Computed values

compound, symmetry, system, functional, remark, result
diamond cubic Si, Fd-3m, "Tc_{i} defect, charge -1, spin 1, about Td symmetry, nucleus: Si with 4 Si at 2.35 to 2.38 Å and 1 Tc at 2.72 Å, 2.72 Å from the atom with the most spin, mean of 6 alike", HSE06, sensitive to the k-mesh, net spin on the atom (in its Voronoi cell) 0.001 electrons; net s spin on the atom (in its PAW sphere) -0.003 electrons; net p spin on the atom (in its PAW sphere) -0.014 electrons; net d spin on the atom (in its PAW sphere) 0.008 electrons
monoclinic HfO2, P2_1/c, "B_{i} defect, charge 0, spin 1/2, about C1 symmetry, nucleus: O with 1 B at 1.48 Å and 3 Hf at 2.10 to 2.21 Å, 1.48 Å from the atom with the most spin", DD-PBE0 on HSE06 geometries, this charge is never the stable one, isotropic ¹⁷O hyperfine coupling a -10.7 MHz; axial ¹⁷O hyperfine coupling b (A∥ = a + 2b) -6.60 MHz; quadrupole coupling eQVzz/h of ¹⁷O -3.03 MHz; net spin on the atom (in its Voronoi cell) 0.052 electrons
amorphous 3:1:2 indium-gallium-zinc oxide, -, "In atom (with a share of the trapped electrons; neighbours O at 2.10, 2.19, 2.20 and 2.37 Å; nearest metal In at 2.96 Å; 2.75 Å from the defect) at interstitial H (charge -1; as a hydroxyl; nearest metals In at 2.7 Å, In at 2.8 Å, In at 2.8 Å, Ga at 2.9 Å and Zn at 3.3 Å)", r2SCAN, "such values missed their lab check, which had only other elements; a learned potential made the glass; it may ionize in a larger cell; metals trap two of the electrons, and in HSE06 such forms are almost never as stable as charge +1", quadrupole coupling C_Q of ¹¹⁵In 250 MHz; field-gradient asymmetry η 0.56
amorphous 1:4:1 indium-gallium-zinc oxide, -, "Zn atom (neighbours O at 1.92, 1.94, 2.03 and 2.40 Å; nearest metal Ga at 2.94 Å; 2.0 Å from the defect) at an O vacancy (charge +1; the missing O was bonded to 1 In, 2 Ga and 1 Zn; nearest metals Ga at 1.7 Å, Zn at 2.0 Å, Ga at 2.3 Å, In at 2.4 Å and Ga at 3.5 Å)", r2SCAN, a learned potential made the glass; this form is never the stable one in HSE06, net s spin on the atom (in its PAW sphere) 0.017 electrons; net p spin on the atom (in its PAW sphere) 0.032 electrons; net d spin on the atom (in its PAW sphere) 0.016 electrons
gas-phase dissociative electron attachment e⁻ + c-C4H8 → C4H7⁻ (SMILES [CH]1CCC1) + H, -, parent molecule: cyclobutane, B2GP-PLYP-D3(BJ)//ωB97X-D3(BJ), not checked against measurements, thermochemical threshold energy at 0 K 4.29 eV
Cu2O, Pn-3m, "Zn_{Cu} defect, most favourable atomic arrangement for each defect charge", DD-r2SCAN, the supercell may bias an open shell's anisotropy; not checked against measurements, "slope of the formation energy with tensile biaxial strain in the (001) plane (charge 0, minimum over orientations) -22 meV/%; slope of the formation energy with tensile biaxial strain in the (001) plane (charge 0, maximum over orientations) 8 meV/%; slope of the formation energy with tensile strain under uniaxial stress along [110] (charge 0, minimum over orientations) -14 meV/%; slope of the formation energy with tensile strain under uniaxial stress along [110] (charge 0, maximum over orientations) 7 meV/%"
gas-phase dissociation WF5(OSiMe3)⁺ → WF5⁺ + OSiMe3, -, -, ωB97M-V//ωB97X-D3(BJ), not checked against measurements, dissociation energy at 0 K 3.76 eV
alpha-MoSi2, I4/mmm, "(111) top surface, current in that plane and perpendicular to [1-10], single crystal with fully diffuse surfaces", r2SCAN + a Boltzmann size-effect model, not checked against measurements; its bulk resistivity comes from a calculation that missed its lab check, square-wire resistivity at 295 K (5 nm wide) 86.9 μΩ cm; square-wire resistivity at 295 K (10 nm wide) 49.1 μΩ cm; square-wire resistivity at 295 K (20 nm wide) 30.3 μΩ cm
non-crystalline In-Zn oxide of metal composition In:Zn = 5:1, -, "O atom (bonded to 4 In; 3.93 Å from the defect) at an O vacancy (charge 0; the missing O was bonded to 4 In; nearest metals In at 2.0 Å, In at 2.1 Å, In at 2.3 Å, In at 2.4 Å and In at 3.5 Å)", HSE06 on r2SCAN geometries, such values missed their lab check; a learned potential made the glass; it may ionize in a larger cell, quadrupole coupling C_Q of ¹⁷O 2.91 MHz
C2H4 on Rh(111) with 6.0 preadsorbed CH3C per nm², -, supercell area of 1.01 nm², rev-vdW-DF2, -, net Bader charge on the adsorbate -0.09 e; work function change on adsorption -0.13 eV; highest harmonic wavenumber of the adsorbate 3135 cm-1
conversion of Al(CH3)* + H* to Al* + CH4* over the nickel (111) surface, -, -, optB88-vdW//rev-vdW-DF2, the same calculation in rev-vdW-DF2 missed its lab check, activation barrier from the separately adsorbed reactants 1.93 eV
substitutional nitrogen impurity (N_O) in an amorphous oxide of In and Ga in the atomic ratio 1:5, -, "replacing O that was bonded to Ga at 1.89, 1.93, 2.06 and 2.28 Å, Fermi energy at the conduction band edge, with respect to ½N2 and ½O2", HSE06, "a learned potential made the glass; not checked against measurements, and a related check on crystals missed; one site in one model; includes a lasting rearrangement of the glass", formation energy (charge +1) 6.55 eV